First-principles data

RhCu5 in Cmmm by r²SCAN+SOC (remark: doubtful: it includes the strain energy of another functional's geometry) => ΔH_f 0.0 eV per atom
PbSnS2 in P-3m1 by HSE06 (remark: doubtful: it includes the strain energy of another functional's geometry) => ΔH_f -0.5 eV per atom
Hf2TiGe2 in P4/mbm by PBEsol => ΔH_f -0.8 eV per atom
Hf2RuZn in P4/mmm by r²SCAN => ΔH_f -0.5 eV per atom